DFT results

Task: estimate the PET-OMat-S (machine-learned potential) result for a neutral Zr vacancy in HfZrSe2Te2 (space group P-3m1) (48-atom cell, from the pure elements) (remark: doubtful: it includes the strain energy of another functional's geometry).
Answer: E_form 4.4 eV

Q: What does r²SCAN+D3(BJ) give for the neutral Te self-interstitial (Te_{i}) in Hf2TaSe3Te3 (space group P3m1) (36-atom supercell, referenced to the pure elements) (remark: doubtful: a reported test of magnetic order or of stability may not show what is said of it)?
A: The E_form is 1.8 eV.

Task: estimate the DFT-PBEsol result for neutral antisite Ag on the Al sublattice (Ag_{Al}) in ScAgCuAl (space group F-43m) (32-atom supercell, referenced to the pure elements).
Answer: E_form 0.8 eV

Task: estimate the DFT-r2SCAN result for a neutral Se vacancy in Zr6CoSe2 (space group P31m) (27-atom cell, from the pure elements).
Answer: E_form 4.9 eV

Task: estimate the PET-OMat-S (machine-learned potential) result for neutral antisite Bi on the Ni sublattice (Bi_{Ni}) in AuNiBi2 (space group P-3m1) (36-atom supercell, referenced to the pure elements).
Answer: E_form 1.7 eV

Q: What does SCAN give for the neutral O self-interstitial (O_{i}) in Tl2CO3 (space group C2/m) (36-atom supercell, referenced to the pure elements) (remark: doubtful: it includes the strain energy of another functional's geometry)?
A: The E_form is 0.3 eV.

Task: estimate the r²SCAN+D3(BJ)-ATM result for a neutral Ti vacancy (site 3 of 4) in Ti4Cu3Al (space group P4mm) (32-atom cell, from the pure elements).
Answer: E_form 3.0 eV

Q: What does PET-MAD-S 1.6 (machine-learned potential) give for a neutral Ge vacancy (V_{Ge}) in ordered Si0.5Ge0.25Sn0.25 (space group Imm2) (32-atom supercell, referenced to the pure elements)?
A: The E_form is 3.4 eV.

Task: estimate the MACE-MPA-0 (machine-learned potential) result for a neutral Cu-on-Al antisite (site 1 of 3) in TiCu6Al6 (space group C2/m) (26-atom cell, from the pure elements).
Answer: E_form 0.5 eV

Q: What does DFT-r2SCAN give for neutral antisite Se on the Pb sublattice (Se_{Pb}) (site 1 of 2) in ordered PbSe0.5Te0.5 (space group C2/m) (36-atom supercell, referenced to the pure elements) (remark: doubtful)?
A: The E_form is 2.0 eV.

Task: estimate the r²SCAN+SOC result for neutral antisite Al on the Ga sublattice (Al_{Ga}) (next to 3 P and 1 Sb) in Ga4Al2P3Sb3 (space group Pm) (24-atom supercell, referenced to the pure elements).
Answer: E_form -0.4 eV

Task: estimate the DFT-HSE06 result for a neutral Hf-on-Pd antisite in HfPd2In (space group P4/mmm) (32-atom cell, from the pure elements) (remark: doubtful: it includes the strain energy of another functional's geometry).
Answer: E_form 2.0 eV

Task: estimate the DFT-r2SCAN result for neutral H in an interstitial position (H_{i}) in ZrTa2 (space group Fd-3m) (24-site supercell, μ_Ta at the Ta-rich limit).
Answer: E_form -1.1 eV

Q: What does DFT-PBEsol give for a neutral W vacancy (V_{W}) (next to 8 Al and 4 Cu) in W3MoCu2Al10 (space group P4/mmm) (32-atom supercell, referenced to the pure elements)?
A: The E_form is 1.8 eV.

Task: estimate the PET-OMAD-S (machine-learned potential) result for neutral B in an interstitial position (B_{i}) in Ca2Pt3AuGe4 (space group P-4m2) (30-atom supercell, referenced to the pure elements) (remark: doubtful).
Answer: E_form 1.9 eV

Q: What does r²SCAN+D4 give for a neutral Al vacancy (V_{Al}) (5-fold site) in LaGaAl3 (space group I4mm) (45-atom supercell, referenced to the pure elements) (remark: doubtful: it includes the strain energy of another functional's geometry)?
A: The E_form is 0.6 eV.